DFT results

Calculations on Sc2Hf3Fe (P6_3/mmc, #194) with SevenNet-l3i5 (machine-learned potential) (remark: without LO-TO splitting) yield a highest optical phonon frequency at Γ of 240 cm^-1.
Calculations on Ta4V2FeCo (P4/mmm, #123) with SevenNet-0 (machine-learned potential) (remark: without LO-TO splitting) yield a highest optical phonon frequency at Γ of 231 cm^-1.
With DFT-HSE06, we obtain for Mg2CrTaN4 (P2/m, #10) (uniaxially strained by +0.75% along [100]) a total magnetic moment per atom of 0.00 μB per atom.
With HSE12, we obtain for Cu2Cr3VS8 (R-3m, #166) an atomic volume of 17.2 Å³/atom.
With DFT-PBEsol, we obtain for Nb2Cu3 (P4/nmm) a calculated band gap of 0.00 eV.
With DFT-HSE06, we obtain for In3VO7 (R3m) a lattice parameter a of 8.666 Å, a c-axis lattice parameter of 7.524 Å, a calculated density of 5.165 g/cm^3, a mean nearest-neighbour distance of 1.888 Å, a shortest In–neighbor distance in the first coordination shell of 2.048 Å and a longest In–X distance (X = first-shell neighbor) of 2.281 Å.
Calculations on Ti4N5 (C2/m, #12) with MACE-MPA-0 (machine-learned potential) yield an E_f of -1.56 eV/atom.
With DFT-r2SCAN, we obtain for Na2LaInSe4 (P2/m, #10) an orientationally averaged effective hole mass (harmonic average) of 0.486 m_0.
With MS-B86bl, we obtain for ordered Al0.25In0.75P0.25Sb0.625As0.125 (Cm, #8) (remark: doubtful: it includes the strain energy of another functional's geometry) an E_f of -0.15 eV/atom.
With LDA+SOC, we obtain for MnAu2Ga (Fm-3m, #225) (at the lattice parameters of MnRh2Ga) a calculated band gap of 0.00 eV.
Calculations on CaFeCoC2 (I-4m2, #119) with MS-PBEl yield a density of states within about 0.2 eV of the Fermi energy of 0.409 states/eV per atom.
With GW (G0W0 from HSE06), we obtain for ordered Ge0.2Sn0.8S1.4Se0.6 (P3m1, #156) (at the lattice parameters of ZrSn4S7Se3) a calculated band gap of 1.07 eV.
With MS1, we obtain for CN2OSe2 (P2_12_12_1, #19) a calculated minimum direct band gap of 1.656 eV.
With DFT (LDA), we obtain for HfZr2S6 (P-3m1, #164) an atomic volume of 18.0 Å³/atom.
Calculations on Na2MnSnSe4 (I-4, #82) (uniaxially strained by -1.2% along [001]) with DFT-r2SCAN yield a largest atomic spin magnetic moment of 4.300 μB.
With DFT-r2SCAN, we obtain for Sr2FeNbO6 (C2/m, #12) (uniaxially strained by -1.2% along [010]) (remark: not the ground state) a largest atomic spin magnetic moment of 4.061 μB, an E_strained − E_unstrained of 1.383 meV per atom and a uniaxial normal stress (compression negative) of -2.963 GPa.
Calculations on In7PAs4Sb2 (R3m, #160) with DFT-PBEsol yield a bulk modulus B of 52 GPa.
Calculations on UNi2Ge2 (I4/mmm, #139) with DFT-PBEsol yield a total magnetic moment per atom of 0.00 μB per atom.
With DFT-HSE06, we obtain for Cs3RhCl6 (R-3) an E_f of -1.63 eV/atom.
Calculations on Pd4Se (P-42_1c, #114) with DFT-r2SCAN yield a density of states within about 0.4 eV of the Fermi energy of 0.499 states/eV per atom.
With DFT (LDA), we obtain for S (P4_12_12, #92) (under 4 GPa pressure) a calculated band gap of 0.00 eV. As measured, S (native sulfur, Fddd) at ambient pressure has a band gap of 2.6 eV (approximate).
With SevenNet-l3i5 (machine-learned potential), we obtain for FePtPdNi (I-4m2) a G_VRH of 71.93 GPa, a VRH Young's modulus of 191.9 GPa, an elastic stiffness coefficient c11 of 252.6 GPa, an elastic stiffness coefficient c12 of 159.7 GPa, an elastic stiffness coefficient c13 of 164.2 GPa and an elastic stiffness coefficient c33 of 251.4 GPa.
Calculations on L12 Pt3Sn (Pm-3m, #221) (uniaxially strained by +1% along [111]) with HSE12s yield a density of states within about 0.2 eV of the Fermi energy of 0.227 states/eV per atom, an average band velocity magnitude at E_F of 3.964 10⁵ m/s, an E_strained − E_unstrained of 1.230 meV per atom and a uniaxial normal stress (compression negative) of 2.435 GPa.
With TM, we obtain for TaPd7 (I4/mmm, #139) ((110) biaxial strain, ε = +3%) a calculated band gap of 0.00 eV.